We ran LDA on the (100) surface plane of TaMnPt₂ (I4/mmm) (5.8 Å slab) and found that its magnetic moment is 0.82 μB/atom.
When the (100) surface plane of WAlO₄ (Cmmm) (6.3 Å slab) is calculated with r²SCAN, the mean nearest-neighbor separation is 1.799 Å, the film thickness t from the outermost nuclear positions is 6.340 Å and the shortest nearest-neighbor distance is 1.661 Å.
We ran HSE06 on Cr3CoTe4Br4 (P1) and found that its magnetic moment is 0.75 μB/atom.
We ran N12 on ordered PbS₀.₂Se₀.₈ (I4/m) and found that its harmonic mean of the directional hole effective masses is 0.143 m0.
When a neutral Ga vacancy (site 5 of 5) in Ga₅N₂P₃ (Cm) (30-atom simulation cell) is calculated with r²SCAN, the average outward displacement of the defect's nearest neighbors is -0.314 Å and the largest displacement of a host atom is 0.343 Å.
When the (101) surface plane of Ca₅Pd₄Ag (P4/mmm) (3.4 Å slab) is calculated with HISS (remark: doubtful: it includes the strain energy of another functional's geometry), the surface energy per unit area is 0.90 J m⁻².
When the (100) surface plane of YRhBi₂ (P4/nmm) (11.3 Å slab) is calculated with PBEsol, the surface energy per unit area is 0.79 J m⁻².
When Sn₄BiAs₂ (C2/m) is calculated with PBEsol, the cell length a is 7.173 Å, the unit cell dimension b is 4.172 Å, the length of lattice vector c is 12.62 Å, the ρ_calc is 7.467 g/cm3, the mean nearest-neighbor separation is 2.886 Å and the mean interatomic distance between arsenic and its 6 nearest neighbouring atoms is 2.877 Å.